DFT results

- amorphous InGaZnO4 of low density (5.24 g/cm³), O atom (bonded to 2 In and 1 Zn at 1.89 to 2.06 Å), defect-free, quenched sample 3: r2SCAN with semicore states (remark: such values missed their lab check; a learned potential made the glass) quadrupole coupling C_Q of ¹⁷O 3.99 MHz